First-principles data

HSE06 run on ZnInGaO4 (space group R3m), Cr on Ga's site, ordered model, charge +1, 2 unpaired electrons finished: Cr–O distance to the 3 nearest O neighbors = 1.79 Å, Cr–O stretching force constant for the 3 nearest O neighbors = 15.2 eV/Å², interatomic distance r(Cr–O) to the 4th closest O atom = 1.94 Å, k_stretch(Cr–O) for the 4th nearest O = 3.5 eV/Å², interatomic distance r(Cr–O) to the 5th closest O atom = 1.96 Å, k_stretch(Cr–O) for the 5th nearest O = 3.5 eV/Å²